Crystal	Symmetry	Method	Remark	Result	expt.
YFe2Ge2	I4/mmm	revTPSS	-	largest atomic moment 1.57 μB; magnetisation 0.00 T; size of the spin polarisation at Fermi level 0.00 %; lead of parallel spins over the best other order -21 meV per magnetic atom	-
NiV2O6	P-1	r²SCAN+U	the magnetic order is undecided	largest atomic moment 1.67 μB; magnetisation 0.24 T; lead of parallel spins over the best other order -1 meV per magnetic atom	-
V2MnAg2O7	P-42_1m, no. 113	r²SCAN+U	-	largest atomic moment 4.00 μB; magnetisation 0.00 T; lead of parallel spins over the best other order -1 meV per magnetic atom	-
Sr2CoO4	I4/mmm	r2SCAN meta-GGA	-	largest atomic moment 1.81 μB; magnetisation 0.28 T; size of the spin polarisation at Fermi level 64 %	-
Fe2CoAl2B2	Cmmm	r2SCAN meta-GGA	the magnetic order is undecided	largest atomic moment 1.82 μB; magnetisation 0.00 T; size of the spin polarisation at Fermi level 0.00 %; lead of parallel spins over the best other order -1 meV per magnetic atom	-
FeP3O9	Cc	r²SCAN+U	-	largest atomic moment 4.11 μB; magnetisation 0.00 T; lead of parallel spins over the best other order -4 meV per magnetic atom	-
SrCaFeO3Cl	P4/nmm	r2SCAN meta-GGA	-	largest atomic moment 3.64 μB; magnetisation 0.00 T; lead of parallel spins over the best other order -274.2 meV per magnetic atom	-
BiGdTe3	R3m, no. 160	r2SCAN meta-GGA	-	largest atomic moment 7.03 μB; magnetisation 0.00 T; lead of parallel spins over the best other order -1 meV per magnetic atom	-
V2GeN	P6_3/mmc, no. 194	r2SCAN meta-GGA	-	largest atomic moment 1.00 μB; magnetisation 0.00 T; size of the spin polarisation at Fermi level 0.00 %; lead of parallel spins over the best other order -45 meV per magnetic atom	-
In3Ce2Ge3	P1, no. 1	r2SCAN meta-GGA	the magnetic order is undecided	largest atomic moment 1.06 μB; magnetisation 0.00 T; size of the spin polarisation at Fermi level 0.00 %	-
Nb2ScO6	P4_2/mnm, no. 136	r²SCAN0	-	largest atomic moment 0.46 μB; magnetisation 0.11 T	-
IrMn3La2Si4	P-4m2, no. 115	r2SCAN meta-GGA	-	largest atomic moment 3.59 μB; magnetisation 0.23 T; size of the spin polarisation at Fermi level 24 %; lead of parallel spins over the best other order -117 meV per magnetic atom	-
GaFeNi2	Fm-3m, no. 225	r2SCAN meta-GGA	-	largest atomic moment 3.09 μB; magnetisation 0.94 T; size of the spin polarisation at Fermi level 61 %; lead of parallel spins over the best other order 49 meV per magnetic atom	GaFeNi2 (orthorhombic martensite): saturation moment per atom 0.792 μB (5 K)
Co3Cr4(PO4)6	P-1	r²SCAN+rVV10	-	largest atomic moment 2.57 μB; magnetisation 0.00 T; lead of parallel spins over the best other order -11 meV per magnetic atom	-
V8AlC4	C2/m	r2SCAN meta-GGA	the magnetic order is undecided	largest atomic moment 0.16 μB; magnetisation 0.05 T; size of the spin polarisation at Fermi level 18 %; lead of parallel spins over the best other order 1 meV per magnetic atom	-
Ni4SrO8	R-3m, no. 166	r2SCAN meta-GGA	-	largest atomic moment 1.66 μB; magnetisation 0.00 T; lead of parallel spins over the best other order -5 meV per magnetic atom	-
CrGaSe3	Pnma, no. 62	r2SCAN meta-GGA	-	largest atomic moment 2.94 μB; magnetisation 0.00 T; lead of parallel spins over the best other order -3 meV per magnetic atom	-
rutile chromium(IV) oxide	P4_2/mnm, no. 136	r²SCAN+U	-	largest atomic moment 1.91 μB; magnetisation 0.82 T; size of the spin polarisation at Fermi level 100 %; lead of parallel spins over the best other order 167 meV per magnetic atom	saturation magnetisation 0.647 T (298 K)
Cu2GaO2(BO3)	P21/c	r²SCANh	-	largest atomic moment 0.73 μB; magnetisation 0.00 T; lead of parallel spins over the best other order -6 meV per magnetic atom	-
NiMnSi2	P2_1/m, no. 11	r2SCAN meta-GGA	-	largest atomic moment 2.39 μB; magnetisation 0.00 T; size of the spin polarisation at Fermi level 0.00 %; lead of parallel spins over the best other order -65 meV per magnetic atom	-
Mn7Si3O14	P2_1, no. 4	r2SCAN meta-GGA	-	largest atomic moment 4.21 μB; magnetisation 0.00 T; lead of parallel spins over the best other order -19 meV per magnetic atom	-
Co3Fe2Ge	P-3m1, no. 164	r2SCAN meta-GGA	-	largest atomic moment 3.16 μB; magnetisation 1.83 T; size of the spin polarisation at Fermi level 39 %; lead of parallel spins over the best other order 106 meV per magnetic atom	-
VAu5	Cmmm	r2SCAN meta-GGA	-	largest atomic moment 2.54 μB; magnetisation 0.00 T; size of the spin polarisation at Fermi level 0.00 %; lead of parallel spins over the best other order -42 meV per magnetic atom	-
spinel Mn2TiO4	Fd-3m	r²SCAN+U	-	largest atomic moment 4.22 μB; magnetisation 0.00 T; lead of parallel spins over the best other order -33 meV per magnetic atom	saturation moment per atom 0.071 μB (spinel, 4.2 K, saturation); Mn2TiO4 (α, P4122): ordered moment 4.8 μB (for Mn, Mn II and Mn III sites, neutron diffraction)